## TaNbC2 (C2/m)
r2SCAN meta-GGA results
density of states within about 0.4 eV of the Fermi level: 0.324 states/eV per atom

## orthorhombic TiNiSi (Pnma), +3% biaxial strain in the (100) plane, other dimensions held
DFT-LDA results
density of states within about 0.4 eV of the Fermi level: 0.642 states/eV per atom